At the rSCAN level, Pt7Si4 in P-6m2 shows a heat of formation of -0.4 eV/atom.
According to r2SCAN meta-GGA, copper aluminum dioxide in P4/mmm (remark: doubtful: it includes the strain energy of another functional's geometry) has a heat of formation of -1.5 eV/atom.
According to MACE-MPA-0 (machine-learned potential), SnSi3Ge4 in P-4m2 has a heat of formation of 0.1 eV/atom.
At the DFT (PBEsol) level, HfSi2 in I4/mmm shows a heat of formation of -0.4 eV/atom.
According to DFT (PBEsol), PdPt2Ni9 in P4/mmm (remark: doubtful: it includes the strain energy of another functional's geometry) has a heat of formation of 0.0 eV/atom.
According to r2SCAN+D3(BJ), CdPbTe2 in P3m1 (remark: doubtful: it includes the strain energy of another functional's geometry) has a heat of formation of -0.4 eV/atom.
According to r2SCAN meta-GGA, CsCl-type MgSc (CsCl-type input structure) (remark: doubtful: it includes the strain energy of another functional's geometry) has a heat of formation of -0.1 eV/atom.
According to PET-MAD-S 1.6 (machine-learned potential), TiSn3S8 in R-3m has a heat of formation of -0.8 eV/atom.
According to DFT-LDA, Si5GeN8 in Cc has a heat of formation of -1.3 eV/atom.
At the PET-OMAD-S (machine-learned potential) level, Al8P7As in Cm shows a heat of formation of -0.3 eV/atom.
At the DFT-LDA level, BiSbSTe2 in R3m shows a heat of formation of -0.3 eV/atom.
According to DFT (PBE), In2AsSb in P-4m2 has a heat of formation of -0.2 eV/atom.